Task: estimate the r2SCAN result for a CaIr$_{2}$In$_{7}$(100) slab (I4/mmm) (film thickness 9.1 Å).
Answer: density of states within about 0.2 eV of the Fermi energy 0.525 states/eV per atom

Task: estimate the HSEsol result for Ni$_{3}$Pt$_{5}$Pd$_{6}$Al$_{2}$ (C2) (remark: doubtful).
Answer: density of states within about 0.4 eV of the Fermi energy 0.361 states/eV per atom